According to DFT-PBEsol, a nanosheet of WMoTe₂Se₂ has an electron affinity χ of 3.64 eV.

According to PBE+D3, a neutral Se antisite on the Ga site (SeGa) (site 4 of 4) in a sheet of Ga₄Se₃S (supercell of 32 atoms) (remark: doubtful) has an electron affinity χ of 5.20 eV.

At the DFT-PBEsol level, the (101̄0) face of hexagonal InAlO₃ (indium aluminum oxide) (space group #194) (5.6-Å-thick slab) shows an electron affinity χ of 4.53 eV.

According to LAK, a neutral vacant S site (VS) (next to 2 Bi and 1 Sb) in a sheet of BiSb₃S₃Te₃ (supercell of 20 atoms) (remark: doubtful) has an electron affinity χ of 4.12 eV.

At the DFT (LDA) level, a sheet of δ-GaSe (space group P63mc) (2 layers) shows an electron affinity χ of 4.15 eV. In experiments on GaSe (phase not stated), the electron affinity is 3.35 eV.

According to HSE06@PBE, the (010) surface of Li2GaAlO4 (space group C2/m) (7.2 Å film) has an electron affinity χ of 2.93 eV.

According to DFT-HSE06, the (112̄0) face of trigonal Cu₂InScO₄ (copper indium scandium oxide) (space group #164) (8.1-Å-thick slab) has an electron affinity χ of 3.19 eV.

According to MS2, chalcopyrite LiGaSe₂ (110) (10.4-Å-thick slab) has an electron affinity χ of 3.42 eV.